Within r²SCAN, LaMgCo (space group Cmcm) is found to have a 5d orbital population per La atom (occupied states) of 2.6, a barycentre of the filled part of the La 5d band referenced to the Fermi energy of -1.85 eV, a 4f orbital population per La atom (occupied states) of 0.2, a barycentre of the filled part of the La 4f band referenced to the Fermi energy of -1.29 eV, a 3d orbital population per Co atom (occupied states) of 7.8 and a barycentre of the filled part of the Co 3d band referenced to the Fermi energy of -2.18 eV.